Calculated properties

Compound, Space group, System, Method, Remark, Substitution energy [eV]
LaYTa2O8, C2, "Nb_Ta defect (site 1 of 2), 1 in every 4 substituted", DFT (PBEsol), -, 0.40
HfCu8In3, Cm, "Sn_In defect (next to 12 Cu, 3 Hf and 1 In), 1 in every 9 substituted", DFT (PBEsol), -, 0.23
Cu2HgSnTe4, I-42m, "Cd substituting for Cu, 1 in 8", r²SCAN+rVV10, -, -0.16
Mn5Si3-type Y5Si3, -, "Al_Si defect, 1 in every 12 substituted", r²SCAN+SOC, doubtful: it includes the strain energy of another functional's geometry, 1.24
LaGa, C2/c, "Pb_Ga defect, 1 in every 14 substituted", PET-OMat-S (machine-learned potential), -, -0.02
V4NiGaC2, P-6m2, "Si_Ga defect, 1 in every 4 substituted", PET-OMAD-S (machine-learned potential), -, -0.13
Ta2Nb2Mn, I4/mmm, "Ti substituting for Ta, 1 in 10", DFT (PBEsol), -, 0.04
chalcopyrite CuInSe2, I-42d, "W substituting for In, 1 in 10", SevenNet-0 (machine-learned potential), -, 1.94
ZrPdGe, Pnma, "Sn_Ge defect, 1 in every 8 substituted", OFR2, -, 0.86
AgC2N3, Pnma, "Se substituting for C (site 2 of 2), 1 in 16", PBEsol+D3(BJ), doubtful: it includes the strain energy of another functional's geometry, 2.12
CaPd2Sb, Pnma, "Ba substituting for Ca, 1 in 8", DFT (r2SCAN), -, 0.18
BaLaAu2Zn2, P-3m1, "In substituting for Zn, 1 in 8", DFT (PBEsol), -, -0.08
Sr2Ni9Ga, Cmmm, "Sn_Ga defect, 1 in every 4 substituted", PET-OMat-S (machine-learned potential), -, 0.38
barium monouranate, Pbcm, "Pb_Ba defect, 1 in every 4 substituted", SevenNet-0 (machine-learned potential), -, 4.27
WZnAl2, I-4m2, "Mo substituting for W, 1 in 9", DFT (PBEsol), -, -0.69
Ta2Nb2Ru, I4/mmm, "Hf_Ta defect, 1 in every 10 substituted", DFT (PBEsol), -, -0.22
SnGe3O8, C2/m, "vanadium at the Ge position (site 2 of 2), 1 in every 9 substituted", r²SCAN+rVV10, doubtful: it includes the strain energy of another functional's geometry, -2.30
Nb5Te4, I4/m, "Mg_Nb defect (7-fold site), 1 in every 15 substituted", DFT (r2SCAN), -, -0.77
RbCuTe3, C2/c, "Pd substituting for Cu, 1 in 6", hybrid DFT (HSE06), doubtful: it includes the strain energy of another functional's geometry, -0.69
V6PtGa, Pm-3, "Zn_Ga defect, 1 in every 4 substituted", hybrid DFT (HSE06), -, 1.08
Ta2W2S7Te, P1, "Nb substituting for Ta (4-fold site), 1 in 4", HSE06+D3(BJ), doubtful: it includes the strain energy of another functional's geometry, -0.06
SrIrSi, P2_13, "As_Si defect, 1 in every 8 substituted", DFT (LDA), doubtful: it includes the strain energy of another functional's geometry, -0.28
ZrIrSn, P-62c, "Pt substituting for Ir (10-fold site), 1 in 12", r²SCAN+rVV10, -, -0.53
MnSn2, I4/mcm, "Lu substituting for Sn, 1 in 16", DFT (PBEsol), doubtful, -0.66